Calculated properties

cyclo[C(CHO)CHCHCHCH]* + O* → cyclo[C(CO)CHCHCHCH]* + OH* on Ir(100) by harmonic transition-state theory on optB88-vdW//rev-vdW-DF2 (remark: the same calculation in rev-vdW-DF2 missed its lab check on barriers) => log10 of the forward rate constant in s⁻¹ (200 °C, per site at unit coverages) 5.7, log10 of the forward rate constant in s⁻¹ (300 °C, per site at unit coverages) 6.9, log10 of the forward rate constant in s⁻¹ (400 °C, per site at unit coverages) 7.8, log10 of the backward rate constant in s⁻¹ (300 °C, per site at unit coverages) 4.7
cyclo[CCH₂CH₂CHCHCH₂CH₂CH]* + * → cyclo[CCH₂CH₂CHCHCH₂CHCH]* + H* over Rh(100) by harmonic transition-state theory on rev-vdW-DF2 (remark: this method missed its lab check on barriers) => log10 of the forward rate constant in s⁻¹ (200 °C) 12.9, log10 of the forward rate constant in s⁻¹ (300 °C) 12.9, log10 of the forward rate constant in s⁻¹ (400 °C) 12.9, log10 of the backward rate constant in s⁻¹ (300 °C, per site at unit coverages) 6.7
reaction Ru(C6H6)(chd)* → Ru(cyclo[CCHCHCHCHCH])(chd)* + H* on Ru(10-15) precovered with 11.8 H per nm², 1.69 nm² cell, chd: 1,3-cyclohexadiene by harmonic transition-state theory on rev-vdW-DF2 (remark: this method missed its lab check on clean surfaces' barriers; an adsorbate's ring lies on the surface, and has nearly left its metal; may be too fast, as any rise to the separated fragments isn't counted) => log10 of the forward rate constant in s⁻¹ (200 °C) 6.3, log10 of the forward rate constant in s⁻¹ (300 °C) 7.5, log10 of the forward rate constant in s⁻¹ (400 °C) 8.4